Simulation summary

| formula | symmetry | method | electron effective mass m* [m₀] |
|---|---|---|---|
| BeZnTe2 | Pmc21 | PBEsol+D3(BJ) | 0.31 |